Calculated properties

ZrTaNb₂N₄ (space group R-3m, #166) was studied in PET-OMAD-S (machine-learned potential), where its ΔE_f equals -1.36 eV atom⁻¹. Sr₂TiRuO₆ (space group I4/m, #87) was studied in DFT (PBEsol) (remark: doubtful: it includes the strain energy of another functional's geometry), where its ΔE_f equals -2.62 eV atom⁻¹. Within PET-OMat-S (machine-learned potential), eta-Fe₅Si₃ is found to have a ΔE_f of -0.38 eV atom⁻¹. In the lab, it shows a formation enthalpy of -245 kJ/mol, or -0.317 eV/atom (298 K). Within DFT (PBEsol), LaYSc₂O₆ (space group Pm, #6) (remark: doubtful: it includes the strain energy of another functional's geometry) is found to have a ΔE_f of -3.67 eV atom⁻¹. Within PBE+D3(BJ), Sn₂PtS₅Se (space group P3m1, #156) is found to have a ΔE_f of -0.47 eV atom⁻¹. Within DFT (PBEsol), ScGaAl₂Sb₄ (space group Cm, #8) (remark: doubtful: it includes the strain energy of another functional's geometry) is found to have a ΔE_f of -0.15 eV atom⁻¹. V₃Co₄NiSi₄ (space group Pm, #6) was studied in DFT (PBE), where its ΔE_f equals -0.52 eV atom⁻¹. Within DFT (PBE), ordered InP₀.₆As₀.₄ (space group I-4m2, #119) is found to have a ΔE_f of -0.24 eV atom⁻¹. Ti₄CN₂ (space group I4/mmm, #139) was studied in r2SCAN meta-GGA, where its ΔE_f equals -1.49 eV atom⁻¹. Within PET-OMAD-S (machine-learned potential), In₂GaSbAs₂ (space group P3m1, #156) is found to have a ΔE_f of -0.13 eV atom⁻¹. Within SevenNet-l3i5 (machine-learned potential), GeSiCSn (space group P3m1, #156) is found to have a ΔE_f of 0.36 eV atom⁻¹. BaSr₂Ti₃O₉ (space group P4/mmm, #123) was studied in DFT-LDA (remark: doubtful: it includes the strain energy of another functional's geometry), where its ΔE_f equals -3.51 eV atom⁻¹. Within DFT (PBE), TaNbTiSi6 (space group P2) is found to have a ΔE_f of -0.55 eV atom⁻¹. Within PET-MAD-S 1.6 (machine-learned potential), SeS (space group C2, #5) (C2 order with 100% unlike pairs) (remark: doubtful: it includes the strain energy of another functional's geometry) is found to have a ΔE_f of 0.08 eV atom⁻¹. Sc₃YAlN₅ (space group R3m, #160) was studied in DFT (PBE), where its ΔE_f equals -1.62 eV atom⁻¹. Co₃RuSi₄ (space group R3, #146) was studied in DFT (PBE), where its ΔE_f equals -0.58 eV atom⁻¹. Na₂Co₂C₃O₉ (space group Amm2, #38) was studied in PBE+U, where its ΔE_f equals -1.76 eV atom⁻¹. InAl₅N₆ (space group Cm, #8) was studied in PET-OMAD-S (machine-learned potential), where its ΔE_f equals -1.20 eV atom⁻¹. HgGeF₆ (space group P4/mmm, #123) was studied in PBE+D3 (remark: doubtful: it includes the strain energy of another functional's geometry), where its ΔE_f equals -1.78 eV atom⁻¹. HfTa2C3 (space group P2/m) was studied in DFT (PBE) (remark: doubtful: it includes the strain energy of another functional's geometry), where its ΔE_f equals -0.78 eV atom⁻¹. ordered ZnSe₀.₅Te₀.₅ (space group P3m1, #156) was studied in DFT (PBEsol), where its ΔE_f equals -0.50 eV atom⁻¹. WSiC₂ (space group P3m1, #156) was studied in r2SCAN meta-GGA, where its ΔE_f equals 0.12 eV atom⁻¹. Within DFT (PBEsol), Hf₂Nb₃N₅ (space group R-3m, #166) is found to have a ΔE_f of -1.46 eV atom⁻¹. VTa₃P₄ (space group Pmm2, #25) was studied in PET-OMat-S (machine-learned potential), where its ΔE_f equals -0.86 eV atom⁻¹.